Simulation summary

Task: estimate the rVV10 result for V_{S}[0] (site 4 of 4) in MnS₂ (Pm, #6) (24-atom cell, Mn-rich growth conditions).
Answer: formation energy 0.22 eV

Q: What does HSE03 give for the (110) surface of AgIn₅Mg₄ (P4/mmm, #123) (film thickness 9.1 Å)?
A: The workfunction is 4.03 eV.

Task: estimate the DFT (PBEsol) result for Fe3Pd5 (P4/mmm).
Answer: average volume per atom 13.6 A^3/atom

Task: estimate the HSE06 hybrid DFT result for V_{O}[0] in LaOSbZn (R3̄m, #166) (32-atom simulation cell).
Answer: computed largest gap near EF 0.525 eV and computed occupied-unoccupied gap 0.525 eV